DFT results

According to r2SCAN + transition-state theory, (O<sub>2</sub>)_i in a-GaZnO (Ga:Zn = 1:5) (averaged over sites lining the voids) (remark: a learned potential made the glass; not checked against measurements; it may sooner change its charge at most sites; a lower hop is often missed; one hop doesn't show how mobile it is) has a log10 of the lowest-barrier hop rate per second for O<sub>2</sub> migration, charge 0, at 100 °C of -8.7, a log10 of the lowest-barrier hop rate per second for O<sub>2</sub> migration, charge 0, at 250 °C of -2.6 and a log10 of the lowest-barrier hop rate per second for O<sub>2</sub> migration, charge 0, at 400 °C of 0.8.

According to TASK on r2SCAN+rVV10 geometries, a shorted capacitor of polar (Pca21) Hf0.5Zr0.5O2 (111) between Ru(0001) electrodes (6 cation planes thick, ordered alloy, hcp Ru strained to fit the film, abrupt single-domain model, polarization counted from cubic fluorite, with W in place of the metal of the electrode's first plane at its top interface) (remark: not checked against measurements) has a polarisation-induced change in mean electron barrier Δφ<sub>n</sub> (both interfaces, up state minus down state) of -0.33 eV.

At the PBEsol on rescaled r2SCAN geometries level, the F–vacancy complex in cubic Au in Fm-3m, #225 (F adjacent to 12 Au) (remark: not checked against measurements; it has a very soft mode at the vacancy, so its vibrations are rough) shows an E<sub>b</sub>(F–vacancy) for interstitial F (positive = bound, incl. r²SCAN ZPE) of 1.78 eV.

At the PBEsol level, volume diffusion of silver in copper (remark: the same calculation in r2SCAN missed its lab check) shows an Arrhenius activation energy for diffusion, including any point-defect formation term of 1.92 eV.

According to ωB97M-V//r2SCAN+rVV10, the etch step (*NH)(*O)2SiF + HF(g) + NH3(g) → (*O)2SiF2···*NH2 + NH3(g) (HF adding across the Si-N back bond, with NH3 as the proton's relay; NH in place of one of the site's O neighbours) on α-cristobalite SiO2(101) with 4.9 single silanols per nm² (1.63 nm² cell) (remark: not checked against measurements; a proton is already shared or passed in the adsorbed state) has a combined adsorption energy of the two reactant molecules before reaction (negative = exothermic) of -1.37 eV.

According to r²SCAN, Ta migration by the vacancy mechanism in Nb in Im-3m (path: the lowest for long-range travel, on Nb's site, paired with a vacancy of Nb) (remark: an unconfirmed saddle; the same calculation in PBEsol missed its lab check) has a lowest eigenvalue of the saddle-point elastic dipole tensor relative to the orientation-averaged ground state (positive for lattice expansion) of -7.6 eV, a ΔP<sub>2</sub> (ΔP<sub>1</sub> ≤ ΔP<sub>2</sub> ≤ ΔP<sub>3</sub>), principal values of the saddle-point elastic dipole minus the orientation-averaged ground-state dipole, positive = expansive of 2.9 eV and a highest principal value of the activation elastic dipole tensor (saddle point minus orientation-averaged ground state, positive for expansion) of 2.9 eV.

At the HISS level, the oxygen-vacancy pair (ON–VN) in beta-Si<sub>3</sub>N<sub>4</sub> (at N sites with 3 Si neighbors (average 1.73 Å) and 3 Si neighbors (average 1.74 Å), spin moment 0 μB in the -2 charge state and 1 μB in the -3 charge state) (remark: this method missed its lab check) shows an ε(2−/3−) − E<sub>v</sub> of 5.71 eV and an E<sub>c</sub> − ε(2−/3−) of 0.91 eV.

According to r2SCAN+rVV10, the 8-formula-unit perovskite CaTiO<sub>3</sub> cell containing 1 In in place of Ti and 1 H on interstitial sites (minimum-energy configuration among those examined, symmetry P1, at zero applied stress) (remark: not checked against measurements) has an average Ca bond length of 2.450 angstrom, a minimum Ca bond distance d<sub>min</sub> of 2.271 angstrom, a Ca-site ECoN of 7.3, a maximum atomic displacement of Ca relative to its ideal position of 0.40 angstrom, an average Ti bond length of 1.943 angstrom and a minimum Ti bond distance d<sub>min</sub> of 1.833 angstrom.